| Compound | Symmetry | Case | Theory | Remark | Result |
|---|---|---|---|---|---|
| isolated chromium adatom on an unsupported 2H-MoSe2 monolayer | - | - | DFT-HSE06 | such values missed their lab check | donor level (+/0) above E_v 1.21 eV; donor level (+/0) below E_c 0.76 eV; absolute (+1/0) transition level (vacuum level = 0) -4.51 eV |
| α-quartz O2Si | P3_221 | interstitial Hf diffusion, path: the lowest for long-range travel along one line, charge +4 | DFT-PBEsol | depends on the cell's size; not checked against measurements | migration energy ΔE_m 1.04 eV |
| Ru(0001) surface with a 1/4 ML p(2×2) oxygen adlayer in hcp hollow sites | - | C atom (bonded to 3 H and N; one of 8 alike) of intact adsorbed Mo(NMe2)4, surface coverage 0.99 nm⁻² | r2SCAN+rVV10 | partly dissociated, with a bond stretched by over 18% | shortest C-H bond distance 1.08 angstrom; max. C-H bond distance 1.10 angstrom; length of the C–N bond 1.48 angstrom; Δz above the uppermost heavy atom of the adsorbate-free surface 1.9 angstrom |
| TaAs | I41md | free-standing 0.43 nm diameter [110] nanowire, 4 atoms per repeat, as Ta2As2, 300 K, current along the wire | RPBE on rescaled r2SCAN geometries | not checked against measurements | ballistic conductance G_b 1.99 G₀; Sharvin conductance per unit area 1.06 ×10¹⁵ S/m²; bulk-normalized ballistic conductance per area 24.3; conductivity relative to bulk at the same constant relaxation time 33.9; ballistic conductance fraction max(G↑, G↓)/(G↑ + G↓) 50 % |
| Si–O bond cleavage in Si(OH)3-OHf(OH)3 (hafnium silicate cluster model) by HF in aqueous solution | - | 3 extra explicit H2O, [etchant] = 1 M, associative pathway | PBE0-D3(BJ)/SMD//B3LYP-D4 | this method missed its lab check; the change with temperature is unreliable; the metal has fewer neighbors than in many solids, so may react far more easily than its film; the metal may hold too few waters; forms with a further bridge, which can be much lower, were left out | log10 of the per-bond transition state theory rate in s⁻¹ at 80 °C in 1 M etchant 3.4 |
| a free-standing (011) film of 8 cation layers cut from polar orthorhombic (Pca21) ZrO2 | - | polar axis c, at +1.5% biaxial strain, bare, faces named by its polarization as cut | r2SCAN+rVV10 | not checked against measurements; the film left that phase as it relaxed, and what it became depends on the search | surface excess stress per side of the slab, parallel to the 5.35 Å cell axis (negative if compressive) -4.82 N/m; half the slab's total excess 2D stress perpendicular to the 5.35 Å lattice vector (tensile positive) 7.96 N/m; excess shear stress per face along the 5.35 Å cell edge (absolute value) 0.03 N/m |
| the gas-phase protolysis SiCl4 + CH3CH(CH3)OH → SiCl3OCH(CH3)2 + HCl | - | - | ωB97X-D3(BJ) | - | ΔS‡ (298 K, 1 bar, singlet path, vs. separated reactants) -173.7 J/(mol K); zero-point vibrational energy contribution to the enthalpy of activation from separated reactants along the singlet path -2.4 kJ mol⁻¹ |
| gallium zinc oxide (amorphous, 1 Ga per 1 Zn) | - | O atom (bonded to 4 Zn; 3.90 Å from the defect) at interstitial H (charge -1; as H on metal; nearest metals Zn at 1.7 Å, Zn at 1.9 Å, Ga at 2.4 Å, Ga at 3.2 Å and Zn at 3.3 Å) | HSE06 on r2SCAN geometries | such values missed their lab check; a learned potential made the glass; usually not the lowest form at this charge | ¹⁷O NMR quadrupolar coupling parameter C_Q 1.45 MHz |